Relaxed structures from a DFT study of interstitial H at the Frank partial of vacancy type in Si (Fd-3m)

They can include metastable forms and reference structures, such as a clean host or a free molecule. Learned potentials proposed many of the starting structures, and made any amorphous part.

The defect in the dipole's cell (HSi616, charge +1), relaxed in r2SCAN:
617
Lattice="21.269 -20.057 -2.2998 19.0102 20.057 1.6686 0 0 15.3992" pbc="T T T"
Si 31.864 -7.063 -0.555
Si 34.042 -6.063 -0.587
Si 34.058 -3.669 -0.603
Si 29.566 -3.214 -0.597
Si 36.287 -2.793 -0.622
Si 22.999 -13.385 -0.361
Si 23.026 -11.034 -0.365
Si 29.716 -10.601 -0.447
Si 25.254 -10.166 -0.395
Si 25.282 -7.81 -0.394
Si 20.737 -7.295 -0.357
Si 27.472 -6.818 -0.433
Si 20.728 -4.988 -0.353
Si 27.486 -4.449 -0.414
Si 22.929 -4.212 -0.362
Si 18.595 -1.134 -0.366
Si 18.445 -17.277 -0.335
Si 20.717 -16.522 -0.345
Si 20.743 -14.173 -0.339
Si 16.189 -13.317 -0.3
Si 16.201 -10.954 -0.293
Si 18.483 -10.338 -0.328
Si 18.498 -8.019 -0.336
Si 14.019 -6.875 -0.292
Si 14.036 -4.542 -0.329
Si 16.342 -4.167 -0.344
Si 22.759 -1.931 -0.292
Si 11.759 -9.704 -0.189
Si 11.729 -7.317 -0.161
Si 24.869 -1.109 -0.219
Si 7.357 -6.047 -0.082
Si 24.851 1.159 -0.121
Si 7.392 -3.63 -0.042
Si 9.662 -2.882 -0.047
Si 2.822 -0.381 0.043
Si 27.133 1.392 0.038
Si 7.313 0.441 0.13
Si 9.548 -0.346 0.242
Si 30.746 0.348 1.071
Si 32.975 -0.437 1.198
Si 30.737 -3.908 1.331
Si 32.913 -2.876 1.308
Si 13.179 -1.364 1.276
Si 39.708 -0.38 1.304
Si 37.463 0.396 1.282
Si 30.723 -6.336 1.373
Si 15.457 -1.136 1.432
Si 30.627 2.907 1.374
Si 32.892 3.661 1.372
Si 32.924 6.083 1.413
Si 26.371 -13.257 1.537
Si 26.397 -10.881 1.525
Si 28.579 -9.886 1.485
Si 28.614 -7.498 1.48
Si 24.122 -7.138 1.539
Si 26.305 -3.862 1.534
Si 15.434 1.128 1.529
Si 28.541 7.39 1.513
Si 28.517 9.769 1.529
Si 21.865 -17.286 1.577
Si 24.123 -16.488 1.569
Si 17.321 -14.122 1.616
Si 24.143 -14.126 1.561
Si 19.598 -13.421 1.59
Si 19.624 -11.082 1.591
Si 21.878 -10.315 1.564
Si 15.109 -10.091 1.64
Si 21.896 -7.982 1.563
Si 15.106 -7.747 1.626
Si 17.396 -7.24 1.592
Si 17.417 -4.942 1.581
Si 24.117 -4.811 1.555
Si 19.635 -4.225 1.575
Si 12.966 -3.651 1.595
Si 19.609 -1.919 1.566
Si 21.752 -1.148 1.628
Si 17.542 1.95 1.604
Si 26.259 6.913 1.618
Si 24.08 10.984 1.618
Si 24.094 13.345 1.626
Si 12.836 -10.641 1.714
Si 26.071 -1.572 1.711
Si 21.704 1.152 1.679
Si 17.359 4.228 1.679
Si 23.941 4.19 1.665
Si 12.776 4.42 1.738
Si 26.242 4.578 1.657
Si 19.558 5.007 1.671
Si 19.548 7.313 1.677
Si 14.993 7.805 1.714
Si 21.785 8.042 1.658
Si 15.025 10.164 1.715
Si 21.8 10.36 1.651
Si 17.252 11.041 1.686
Si 17.283 13.393 1.682
Si 19.537 14.187 1.662
Si 19.566 16.537 1.669
Si 21.838 17.293 1.661
Si 8.412 -6.986 1.828
Si 10.657 -6.363 1.788
Si 10.662 -3.945 1.836
Si 23.846 1.919 1.783
Si 12.803 6.797 1.753
Si 10.567 10.591 1.768
Si 3.978 -3.55 1.911
Si 6.247 -2.798 1.9
Si 3.997 2.801 1.944
Si 10.694 3.145 1.932
Si 6.232 3.661 1.935
Si 6.242 6.054 1.909
Si 8.421 7.052 1.877
Si 6.196 -0.386 2.029
Si 27.686 0.133 2.022
Si 3.959 0.409 1.98
Si 10.568 0.681 2.223
Si 29.72 -0.672 2.942
Si 12.607 -0.116 3.143
Si 34.089 0.403 3.145
Si 34.051 -3.657 3.238
Si 29.588 -3.144 3.239
Si 36.284 -2.791 3.227
Si 36.323 -0.396 3.193
Si 31.865 -7.061 3.295
Si 34.04 -6.053 3.261
Si 34.035 2.818 3.276
Si 36.304 3.571 3.263
Si 29.619 3.973 3.341
Si 29.716 -10.601 3.403
Si 27.479 -6.797 3.416
Si 27.507 -4.419 3.43
Si 16.453 -1.899 3.377
Si 14.227 1.584 3.449
Si 29.624 6.399 3.39
Si 31.867 7.026 3.353
Si 18.442 -17.277 3.512
Si 20.715 -16.522 3.504
Si 20.743 -14.172 3.51
Si 22.999 -13.383 3.489
Si 16.186 -13.319 3.548
Si 23.028 -11.031 3.484
Si 18.481 -10.34 3.521
Si 25.257 -10.16 3.455
Si 18.495 -8.021 3.513
Si 25.288 -7.8 3.455
Si 20.735 -7.298 3.492
Si 20.725 -4.991 3.498
Si 14.035 -4.544 3.52
Si 16.34 -4.168 3.505
Si 22.925 -4.216 3.489
Si 18.595 -1.135 3.481
Si 18.547 1.164 3.533
Si 25.172 7.777 3.549
Si 25.171 10.122 3.535
Si 27.441 10.685 3.47
Si 16.199 -10.957 3.556
Si 14.018 -6.878 3.556
Si 22.752 -1.936 3.558
Si 24.86 -1.115 3.631
Si 20.689 1.937 3.596
Si 27.316 3.675 3.576
Si 13.976 3.868 3.638
Si 20.65 4.242 3.592
Si 16.164 4.819 3.614
Si 22.866 4.964 3.59
Si 16.16 7.146 3.631
Si 22.885 7.262 3.58
Si 18.385 7.995 3.606
Si 18.404 10.328 3.606
Si 13.884 10.88 3.646
Si 20.656 11.1 3.581
Si 13.913 13.256 3.637
Si 20.683 13.439 3.583
Si 16.138 14.134 3.61
Si 22.959 14.144 3.559
Si 16.161 16.498 3.604
Si 18.417 17.3 3.596
Si 11.759 -9.711 3.656
Si 11.728 -7.323 3.687
Si 24.835 1.151 3.73
Si 11.668 7.489 3.691
Si 11.705 9.878 3.687
Si 7.356 -6.043 3.767
Si 7.392 -3.628 3.808
Si 9.662 -2.882 3.803
Si 9.562 6.321 3.801
Si 2.822 -0.38 3.893
Si 0.575 0.394 3.869
Si 27.112 1.385 3.888
Si 7.367 2.876 3.863
Si 9.549 3.891 3.85
Si 7.313 0.441 3.98
Si 9.549 -0.346 4.091
Si 30.739 0.362 4.923
Si 32.97 -0.43 5.041
Si 13.18 -1.365 5.125
Si 37.46 0.396 5.129
Si 30.721 -6.324 5.218
Si 30.736 -3.891 5.168
Si 32.914 -2.868 5.157
Si 39.706 -0.38 5.154
Si 30.621 2.904 5.221
Si 32.888 3.656 5.216
Si 28.579 -9.882 5.333
Si 28.615 -7.492 5.327
Si 15.458 -1.137 5.282
Si 32.922 6.076 5.258
Si 28.552 7.354 5.339
Si 21.865 -17.286 5.426
Si 24.123 -16.488 5.419
Si 24.143 -14.125 5.411
Si 19.598 -13.421 5.439
Si 26.372 -13.256 5.386
Si 19.624 -11.082 5.44
Si 26.398 -10.88 5.374
Si 21.878 -10.315 5.414
Si 21.896 -7.982 5.412
Si 17.395 -7.241 5.441
Si 24.123 -7.138 5.387
Si 17.415 -4.943 5.431
Si 24.12 -4.811 5.402
Si 19.633 -4.226 5.425
Si 26.309 -3.862 5.378
Si 12.966 -3.652 5.443
Si 19.605 -1.92 5.416
Si 15.435 1.128 5.379
Si 28.521 9.745 5.37
Si 17.32 -14.122 5.464
Si 15.108 -10.092 5.488
Si 15.106 -7.747 5.475
Si 21.746 -1.149 5.477
Si 21.698 1.151 5.531
Si 17.543 1.949 5.455
Si 17.359 4.227 5.529
Si 23.945 4.187 5.513
Si 26.249 4.57 5.5
Si 19.558 5.006 5.521
Si 26.264 6.904 5.465
Si 19.547 7.312 5.526
Si 21.784 8.041 5.507
Si 21.799 10.36 5.5
Si 17.252 11.041 5.536
Si 24.079 10.983 5.467
Si 24.094 13.345 5.475
Si 17.283 13.393 5.532
Si 19.537 14.187 5.512
Si 19.566 16.537 5.519
Si 21.838 17.293 5.511
Si 12.835 -10.642 5.562
Si 10.657 -6.364 5.636
Si 26.065 -1.575 5.562
Si 23.839 1.916 5.634
Si 12.776 4.418 5.588
Si 12.804 6.795 5.602
Si 14.993 7.804 5.564
Si 15.026 10.163 5.565
Si 10.568 10.592 5.618
Si 8.412 -6.988 5.672
Si 10.662 -3.946 5.685
Si 6.247 -2.798 5.75
Si 8.421 7.053 5.727
Si 3.978 -3.55 5.761
Si 3.96 0.409 5.83
Si 3.997 2.801 5.794
Si 10.694 3.145 5.782
Si 6.232 3.661 5.785
Si 6.242 6.054 5.759
Si 6.197 -0.386 5.88
Si 27.682 0.127 5.866
Si 10.568 0.68 6.073
Si 29.718 -0.676 6.786
Si 36.322 -0.396 7.042
Si 12.607 -0.117 6.993
Si 34.086 0.403 6.99
Si 31.867 -7.065 7.135
Si 34.041 -6.054 7.109
Si 34.052 -3.657 7.083
Si 29.588 -3.147 7.084
Si 36.285 -2.791 7.077
Si 34.034 2.818 7.121
Si 36.303 3.571 7.111
Si 29.716 -10.601 7.25
Si 16.454 -1.899 7.228
Si 29.619 3.974 7.188
Si 29.624 6.398 7.238
Si 31.867 7.026 7.197
Si 23 -13.383 7.339
Si 23.028 -11.031 7.334
Si 25.257 -10.16 7.304
Si 25.288 -7.801 7.304
Si 20.735 -7.298 7.341
Si 27.479 -6.798 7.263
Si 20.725 -4.992 7.346
Si 27.507 -4.42 7.278
Si 22.924 -4.216 7.336
Si 18.596 -1.135 7.333
Si 14.226 1.584 7.299
Si 27.441 10.683 7.306
Si 18.443 -17.276 7.359
Si 20.716 -16.522 7.353
Si 20.744 -14.172 7.359
Si 16.187 -13.317 7.397
Si 16.199 -10.955 7.405
Si 18.482 -10.339 7.37
Si 18.495 -8.021 7.362
Si 14.018 -6.876 7.405
Si 14.035 -4.542 7.37
Si 16.341 -4.167 7.355
Si 22.746 -1.937 7.407
Si 18.547 1.164 7.385
Si 20.689 1.936 7.449
Si 27.317 3.672 7.426
Si 20.652 4.242 7.442
Si 22.868 4.963 7.436
Si 22.886 7.261 7.427
Si 25.173 7.775 7.393
Si 25.171 10.121 7.383
Si 20.656 11.1 7.43
Si 20.683 13.439 7.432
Si 22.959 14.144 7.408
Si 18.416 17.3 7.446
Si 11.759 -9.706 7.502
Si 11.729 -7.319 7.535
Si 24.852 -1.116 7.478
Si 13.976 3.868 7.488
Si 16.164 4.819 7.464
Si 16.161 7.145 7.48
Si 11.669 7.487 7.539
Si 18.385 7.995 7.456
Si 11.707 9.875 7.534
Si 18.404 10.327 7.456
Si 13.884 10.882 7.494
Si 13.913 13.259 7.482
Si 16.138 14.135 7.459
Si 16.159 16.498 7.452
Si 7.357 -6.047 7.614
Si 24.833 1.15 7.581
Si 9.562 6.32 7.65
Si 7.392 -3.631 7.657
Si 9.662 -2.883 7.652
Si 2.822 -0.381 7.742
Si 0.575 0.394 7.718
Si 27.111 1.38 7.731
Si 7.368 2.875 7.713
Si 9.55 3.89 7.7
Si 7.313 0.44 7.83
Si 9.549 -0.347 7.941
Si 30.736 0.351 8.769
Si 32.97 -0.436 8.886
Si 30.743 -3.918 9.001
Si 32.915 -2.877 9.006
Si 13.18 -1.364 8.975
Si 39.708 -0.38 9.003
Si 37.462 0.396 8.976
Si 30.726 -6.343 9.06
Si 15.458 -1.137 9.132
Si 30.626 2.908 9.071
Si 32.89 3.662 9.06
Si 32.923 6.082 9.105
Si 26.371 -13.257 9.236
Si 26.397 -10.882 9.223
Si 28.579 -9.887 9.181
Si 28.614 -7.499 9.173
Si 24.121 -7.14 9.236
Si 26.304 -3.868 9.225
Si 15.434 1.128 9.23
Si 28.541 7.384 9.17
Si 28.517 9.765 9.212
Si 21.865 -17.287 9.275
Si 24.123 -16.488 9.268
Si 17.322 -14.119 9.312
Si 24.143 -14.126 9.26
Si 19.6 -13.42 9.289
Si 19.624 -11.081 9.289
Si 21.878 -10.315 9.263
Si 15.112 -10.085 9.337
Si 21.895 -7.983 9.261
Si 15.107 -7.742 9.325
Si 17.398 -7.238 9.29
Si 17.417 -4.94 9.281
Si 24.116 -4.813 9.251
Si 19.636 -4.224 9.275
Si 12.966 -3.652 9.294
Si 19.607 -1.919 9.268
Si 21.749 -1.148 9.33
Si 17.541 1.95 9.305
Si 26.246 4.572 9.344
Si 26.261 6.908 9.313
Si 21.8 10.36 9.349
Si 24.08 10.983 9.315
Si 24.094 13.345 9.324
Si 12.837 -10.629 9.41
Si 26.049 -1.583 9.411
Si 21.703 1.152 9.384
Si 17.359 4.228 9.379
Si 23.944 4.188 9.362
Si 12.776 4.419 9.438
Si 19.559 5.006 9.37
Si 19.548 7.313 9.376
Si 14.993 7.804 9.413
Si 21.785 8.041 9.355
Si 15.026 10.163 9.413
Si 17.252 11.041 9.385
Si 17.283 13.394 9.381
Si 19.537 14.187 9.362
Si 19.566 16.537 9.368
Si 21.838 17.293 9.361
Si 8.412 -6.987 9.524
Si 10.657 -6.364 9.486
Si 10.662 -3.946 9.535
Si 23.846 1.917 9.488
Si 12.804 6.796 9.452
Si 10.569 10.589 9.463
Si 3.978 -3.55 9.61
Si 6.248 -2.799 9.599
Si 3.997 2.801 9.643
Si 10.694 3.145 9.632
Si 6.232 3.66 9.634
Si 6.242 6.054 9.608
Si 8.421 7.052 9.575
Si 6.197 -0.387 9.729
Si 27.664 0.117 9.712
Si 3.96 0.408 9.679
Si 10.567 0.68 9.923
Si 29.687 -0.786 10.561
Si 12.607 -0.117 10.843
Si 34.092 0.406 10.827
Si 34.057 -3.669 10.926
Si 29.577 -3.223 10.92
Si 36.286 -2.792 10.927
Si 36.327 -0.396 10.889
Si 31.864 -7.064 10.989
Si 34.042 -6.062 10.958
Si 34.038 2.824 10.96
Si 36.309 3.573 10.962
Si 29.593 4.061 10.985
Si 31.871 7.04 11.041
Si 29.716 -10.601 11.1
Si 27.473 -6.818 11.112
Si 27.489 -4.448 11.125
Si 16.453 -1.898 11.078
Si 14.225 1.584 11.149
Si 29.612 6.466 11.075
Si 18.444 -17.277 11.211
Si 20.717 -16.523 11.203
Si 20.743 -14.173 11.209
Si 22.999 -13.385 11.188
Si 16.203 -13.302 11.249
Si 23.026 -11.034 11.184
Si 18.487 -10.334 11.22
Si 25.255 -10.166 11.154
Si 18.498 -8.016 11.213
Si 25.282 -7.809 11.153
Si 20.738 -7.295 11.192
Si 20.727 -4.988 11.197
Si 14.035 -4.542 11.22
Si 16.341 -4.167 11.205
Si 22.928 -4.213 11.187
Si 18.596 -1.134 11.183
Si 18.547 1.165 11.235
Si 25.173 7.779 11.242
Si 25.17 10.124 11.232
Si 27.441 10.684 11.159
Si 16.203 -10.941 11.256
Si 14.019 -6.876 11.256
Si 22.752 -1.933 11.261
Si 24.86 -1.112 11.337
Si 20.689 1.937 11.298
Si 27.309 3.682 11.276
Si 13.976 3.868 11.338
Si 20.651 4.243 11.291
Si 16.164 4.82 11.314
Si 22.868 4.965 11.286
Si 16.16 7.146 11.33
Si 22.886 7.263 11.277
Si 18.386 7.995 11.305
Si 18.404 10.328 11.305
Si 13.884 10.88 11.343
Si 20.657 11.1 11.28
Si 13.913 13.256 11.329
Si 20.683 13.438 11.282
Si 16.138 14.134 11.309
Si 22.959 14.143 11.258
Si 16.16 16.498 11.301
Si 18.417 17.3 11.296
Si 11.76 -9.706 11.355
Si 11.729 -7.318 11.386
Si 24.853 1.156 11.432
Si 11.668 7.489 11.389
Si 11.706 9.878 11.383
Si 7.357 -6.047 11.466
Si 7.392 -3.631 11.507
Si 9.662 -2.883 11.502
Si 9.549 3.891 11.55
Si 9.562 6.321 11.499
Si 2.822 -0.381 11.592
Si 0.575 0.393 11.568
Si 27.139 1.383 11.584
Si 7.367 2.876 11.562
Si 7.313 0.44 11.68
Si 9.548 -0.346 11.791
Si 30.752 -0.08 12.594
Si 33.048 -0.474 12.74
Si 13.179 -1.364 12.825
Si 37.461 0.395 12.828
H 30.505 1.622 12.814
Si 30.721 -6.34 12.918
Si 30.729 -3.911 12.871
Si 32.928 -2.912 12.859
Si 39.708 -0.38 12.853
Si 32.958 3.702 12.921
Si 28.578 -9.888 13.033
Si 28.611 -7.501 13.027
Si 15.457 -1.136 12.982
Si 30.635 3.322 12.953
Si 32.931 6.125 12.961
Si 28.542 7.383 13.041
Si 21.865 -17.287 13.126
Si 24.123 -16.489 13.118
Si 24.143 -14.126 13.11
Si 19.6 -13.42 13.139
Si 26.371 -13.258 13.086
Si 19.625 -11.081 13.141
Si 26.396 -10.883 13.074
Si 21.879 -10.314 13.114
Si 21.896 -7.981 13.112
Si 17.399 -7.237 13.142
Si 24.123 -7.138 13.087
Si 17.418 -4.939 13.131
Si 24.12 -4.81 13.102
Si 19.637 -4.223 13.125
Si 26.31 -3.865 13.079
Si 12.966 -3.651 13.144
Si 19.607 -1.918 13.118
Si 15.433 1.129 13.079
Si 28.517 9.766 13.07
Si 17.323 -14.119 13.167
Si 15.114 -10.083 13.191
Si 15.109 -7.74 13.176
Si 21.749 -1.146 13.181
Si 21.706 1.154 13.23
Si 17.541 1.95 13.155
Si 17.359 4.228 13.229
Si 23.942 4.191 13.212
Si 26.245 4.581 13.197
Si 19.558 5.007 13.22
Si 26.258 6.915 13.164
Si 19.547 7.313 13.226
Si 21.785 8.042 13.206
Si 21.8 10.36 13.2
Si 17.252 11.041 13.235
Si 24.08 10.984 13.166
Si 24.094 13.345 13.174
Si 17.283 13.393 13.231
Si 19.537 14.187 13.212
Si 19.566 16.537 13.218
Si 21.839 17.293 13.211
Si 12.839 -10.625 13.266
Si 10.657 -6.364 13.337
Si 26.077 -1.574 13.26
Si 23.85 1.92 13.334
Si 12.776 4.42 13.288
Si 12.803 6.797 13.302
Si 14.993 7.805 13.263
Si 15.025 10.164 13.263
Si 10.568 10.59 13.315
Si 8.412 -6.987 13.376
Si 10.662 -3.945 13.385
Si 6.248 -2.799 13.449
Si 8.421 7.052 13.425
Si 3.978 -3.55 13.46
Si 3.96 0.408 13.529
Si 3.997 2.801 13.493
Si 10.694 3.145 13.481
Si 6.232 3.66 13.484
Si 6.242 6.054 13.458
Si 6.197 -0.387 13.579
Si 27.698 0.13 13.569
Si 10.567 0.681 13.773
Si 29.685 -0.772 14.541
Si 36.33 -0.398 14.743
Si 12.607 -0.116 14.693
Si 34.095 0.403 14.708
Si 34.043 2.821 14.839
Si 36.312 3.572 14.814
Si 16.453 -1.898 14.928
Si 31.874 7.046 14.911
Si 14.225 1.584 14.999
Si 29.596 4.078 14.964
Si 29.615 6.479 14.963
Si 27.441 10.685 15.016
Si 18.548 1.165 15.083
Si 20.69 1.938 15.146
Si 27.302 3.69 15.127
Si 20.651 4.243 15.141
Si 22.867 4.966 15.138
Si 22.885 7.264 15.128
Si 25.172 7.78 15.097
Si 25.17 10.124 15.084
Si 20.656 11.1 15.13
Si 20.683 13.438 15.132
Si 22.959 14.143 15.108
Si 18.417 17.3 15.146
Si 13.975 3.869 15.188
Si 16.164 4.82 15.164
Si 16.16 7.146 15.18
Si 11.668 7.49 15.24
Si 18.386 7.996 15.155
Si 11.705 9.879 15.235
Si 18.404 10.328 15.155
Si 13.884 10.881 15.194
Si 13.913 13.257 15.183
Si 16.138 14.134 15.159
Si 16.161 16.497 15.152
Si 9.561 6.321 15.35
Si 0.575 0.393 15.418
Si 7.367 2.876 15.412
Si 9.549 3.891 15.4
